Simulation summary

D03 LaMg3 / r2SCAN meta-GGA / formation enthalpy: -0.15 eV/atom [experimental value: formation enthalpy -12.9 kcal/mol (298 K)]
monoclinic ordered Cs0.2K0.8H (C2/m, #12) / SOGGA (remark: doubtful: it includes the strain energy of another functional's geometry) / formation enthalpy: -0.17 eV/atom
ZnSc2O (R3m) / HSE06 hybrid DFT / formation enthalpy: -1.54 eV/atom
trigonal Mg2SrS3 (P-3m1, #164) / OFR2 / formation enthalpy: -1.74 eV/atom
monoclinic ZnAgKS2 (P2/c, #13) / r2SCAN meta-GGA / formation enthalpy: -0.88 eV/atom
Ba2CuAgC (P4/mmm) / DFT (PBEsol) / formation enthalpy: 0.13 eV/atom
GaAl3N3Sb (P3m1) / r2SCAN meta-GGA (remark: doubtful: it includes the strain energy of another functional's geometry) / formation enthalpy: -1.06 eV/atom
tetragonal Ir3Sc2Ca (P4/mmm, #123) / PET-OMat-S (machine-learned potential) / formation enthalpy: -0.74 eV/atom
cubic GaIrRuV (F-43m, #216) / r2SCAN meta-GGA / formation enthalpy: -0.53 eV/atom
Ba4SrAu2S2O6 (C2/m) / DFT (PBEsol) / formation enthalpy: -1.78 eV/atom
Au2InO4 (I41/a) / optB88-vdW (remark: doubtful: it includes the strain energy of another functional's geometry) / formation enthalpy: -0.72 eV/atom
orthorhombic Nb2Ta (Cmmm, #65) / HSE06 hybrid DFT / formation enthalpy: 0.00 eV/atom